{"formula": "trigonal ordered CdS0.5Te0.5(11-20) surface", "sg": "P3m1", "case": "thickness t = 6.5 Å", "xc": "LDA", "surface energy [J/m²]": 0.3}
{"formula": "rhombohedral In2Al3As4Sb(11-20) surface", "sg": "R3m", "case": "thickness t = 4.2 Å", "xc": "PET-MAD-S 1.6 (machine-learned potential)", "surface energy [J/m²]": 0.5}
{"formula": "hexagonal MoP(11-20) surface", "case": "thickness t = 11.3 Å", "xc": "LDA", "remark": "doubtful: it includes the strain energy of another functional's geometry", "surface energy [J/m²]": 2.8}
{"formula": "MgAg2Cd", "sg": "Fm-3m", "case": "(110) surface, 7.0 Å film", "xc": "LDA", "surface energy [J/m²]": 1.2}
{"formula": "low cristobalite (SiO2)", "case": "(001) facet, thickness t = 7.1 Å", "observed": "SiO2 (amorphous): mean surface energy 0.26 J/m² (296 K, total surface energy, anhydrous, heat of solution)", "xc": "GGA-PBE", "surface energy [J/m²]": 1.9}
{"formula": "rock salt VC(001) surface", "case": "thickness t = 16.5 Å", "observed": "VC (Fm-3m): mean surface energy 1.35 J/m²", "xc": "PET-OMat-S (machine-learned potential)", "surface energy [J/m²]": 1.0}
{"formula": "antifluorite Mg2Sn(111) surface", "case": "thickness t = 15.6 Å", "xc": "GGA-PBEsol", "surface energy [J/m²]": 0.5}
{"formula": "orthorhombic TiMo2(010) surface", "sg": "Fmmm", "case": "thickness t = 9.1 Å", "xc": "GGA-PBE", "surface energy [J/m²]": 2.4}
{"formula": "rhombohedral AlCu(11-20) surface", "sg": "R-3m", "case": "thickness t = 5.6 Å", "xc": "LDA", "remark": "doubtful: it includes the strain energy of another functional's geometry", "surface energy [J/m²]": 1.4}
{"formula": "tetragonal rutile VO2(100) surface", "case": "thickness t = 11.3 Å", "xc": "revPBE", "remark": "doubtful: it includes the strain energy of another functional's geometry", "surface energy [J/m²]": 0.2}
{"formula": "Ta3Ge2Si4", "sg": "C2", "case": "(001) surface, 6.7 Å film", "xc": "PET-OMat-S (machine-learned potential)", "surface energy [J/m²]": 1.6}
{"formula": "Mg4CdS5", "sg": "I-4m2", "case": "(100) surface, 4.0 Å film", "xc": "GGA-PBEsol", "surface energy [J/m²]": 0.5}
{"formula": "alpha-Zr(10-11) surface", "sg": "P6_3/mmc", "case": "thickness t = 19.7 Å", "observed": "Zr (α (hcp), P63/mmc): mean surface energy 1.9 J/m²", "xc": "GGA-PBE", "surface energy [J/m²]": 1.6}
{"formula": "SnSiO4", "sg": "Cmmm", "case": "(010) surface, 6.4 Å film", "xc": "GGA-PBEsol", "surface energy [J/m²]": 1.1}
{"formula": "orthorhombic SrHfO3(100) surface", "sg": "Pnma", "case": "thickness t = 8.6 Å", "xc": "GGA-PBEsol", "surface energy [J/m²]": 1.4}
{"formula": "hexagonal ordered Ta0.5Nb0.5N(11-20) surface", "sg": "P-6m2", "case": "thickness t = 4.4 Å", "xc": "PET-MAD-S 1.6 (machine-learned potential)", "surface energy [J/m²]": 2.6}
{"formula": "β-NaFeO2-type ZnGeN2(010) surface", "case": "thickness t = 9.6 Å", "xc": "MS2", "remark": "doubtful: it includes the strain energy of another functional's geometry", "surface energy [J/m²]": 1.8}
{"formula": "wurtzite AlAs(10-10) surface", "sg": "P6_3mc", "case": "thickness t = 14.0 Å", "xc": "revPBE", "remark": "doubtful: it includes the strain energy of another functional's geometry", "surface energy [J/m²]": 0.6}
{"formula": "trigonal PdNiSeTe(11-20) surface", "sg": "P3m1", "case": "thickness t = 7.9 Å", "xc": "PET-OMat-S (machine-learned potential)", "surface energy [J/m²]": 0.4}
{"formula": "wurtzite ZnS(11-20) surface", "sg": "P6_3mc", "case": "thickness t = 5.8 Å", "xc": "GGA-PBEsol", "remark": "doubtful: it includes the strain energy of another functional's geometry", "surface energy [J/m²]": 0.5}
{"formula": "orthorhombic Ca2CuO3(001) surface", "sg": "Immm", "case": "thickness t = 18.1 Å", "xc": "LDA+U", "remark": "doubtful: it includes the strain energy of another functional's geometry", "surface energy [J/m²]": 1.0}
{"formula": "trigonal Ta2NbC3(10-10) surface", "sg": "P-3m1", "case": "thickness t = 8.1 Å", "xc": "PET-OMAD-S (machine-learned potential)", "surface energy [J/m²]": 3.6}
{"formula": "orthorhombic B5N2P3(010) surface", "sg": "Imm2", "case": "thickness t = 22.2 Å", "xc": "LDA", "remark": "doubtful: it includes the strain energy of another functional's geometry", "surface energy [J/m²]": 2.2}
{"formula": "alpha-Ti(0001) surface", "case": "thickness t = 4.6 Å", "observed": "Ti (P63/mmc): mean surface energy 1.7 J/m²", "xc": "MS2", "remark": "doubtful: it includes the strain energy of another functional's geometry", "surface energy [J/m²]": 2.2}